DFT results

With HSE06, we obtain for a 2D form of CrSBr an electron affinity (EA) of 4.79 eV.
Calculations on a 2D form of TiZrHfSe6 (+0.75% in-plane biaxial strain) with PBEsol yield an electron affinity (EA) of 5.28 eV.
Calculations on a 2D form of SnSSe with MS2 yield an electron affinity (EA) of 5.22 eV.
With HSE06@PBE, we obtain for a 2D form of NbBiS2Se2 (+4.5% in-plane biaxial strain) (remark: doubtful) an electron affinity (EA) of 4.48 eV.
Calculations on a 2D form of AuCl (-0.5% in-plane biaxial strain) with PBE yield an electron affinity (EA) of 3.59 eV.
With HSE03, we obtain for a sheet of GeSe an electron affinity (EA) of 3.20 eV.
With LDA, we obtain for a 2D form of ScInS3 an electron affinity (EA) of 6.08 eV.
Calculations on a 2D form of SnSeTe with HSE06 (remark: doubtful: this k-mesh is coarse for a metal) yield an electron affinity (EA) of 5.48 eV.
With PBE, we obtain for a sheet of Sc2In2SeTe5 (remark: doubtful) an electron affinity (EA) of 5.18 eV.
Calculations on a 2D form of ordered W0.5Mo0.5Te2 with PBE yield an electron affinity (EA) of 3.74 eV.
With HSE06, we obtain for a 2D form of ordered WTe1.5S0.5 (-1.5% in-plane biaxial strain) (remark: doubtful) an electron affinity (EA) of 3.58 eV.
Calculations on a 2D form of HgSnSeTe with PBE (remark: doubtful) yield an electron affinity (EA) of 3.78 eV.
With PBEsol, we obtain for a 2D form of Sc2Se2Te an electron affinity (EA) of 4.69 eV.
With r2SCAN+D4, we obtain for a 2D form of GaS (+1.2% in-plane biaxial strain) an electron affinity (EA) of 3.63 eV.
Calculations on a 2D form of MoO3 (-1% in-plane uniaxial strain perpendicular to the shortest lattice vector) with HSE03 yield an electron affinity (EA) of 6.68 eV.
Calculations on a 2D form of TiZrSnS6 with HSE03 yield an electron affinity (EA) of 5.78 eV.
With PBE, we obtain for a 2D form of As2Se3 (-1.2% in-plane uniaxial strain perpendicular to the shortest lattice vector) an electron affinity (EA) of 4.50 eV.
With PBE, we obtain for a sheet of Bi2SeTe2 (remark: doubtful) an electron affinity (EA) of 4.42 eV.
Calculations on a 2D form of ordered Ge0.5Sn0.5Se2 (+0.8% in-plane biaxial strain) with r²SCAN yield an electron affinity (EA) of 5.69 eV.
Calculations on a 2D form of HfSSe (+1.6% in-plane biaxial strain) with HSE06@PBE yield an electron affinity (EA) of 4.67 eV.
With LDA, we obtain for a 2D form of ordered MoTe1.5S0.5 (+4.8% in-plane biaxial strain) (remark: doubtful) an electron affinity (EA) of 4.35 eV.
With PBEsol, we obtain for a 2D form of WTeSe (remark: doubtful) an electron affinity (EA) of 4.71 eV.
With PBEsol, we obtain for a 2D form of MoO2 an electron affinity (EA) of 5.64 eV.
Calculations on a 2D form of YCl3 with WC yield an electron affinity (EA) of 3.28 eV.